Computed values

| Crystal | Functional | Remark | Result |
|---|---|---|---|
| trigonal SiO2(10-10)/BeSe(110) junction | r2SCAN+rVV10 with HSE06 band edges | - | barrier height for holes going from SiO2 to BeSe -3.04 eV; barrier height for electrons going from BeSe to SiO2 1.49 eV |
| AlF3(10-14) with a Fe(110) overlayer | r2SCAN+rVV10 with HSE06 band edges | this method failed a lab check: a barrier's change between two metals on one substrate | n-type barrier height 3.61 eV; p-type barrier height 7.14 eV |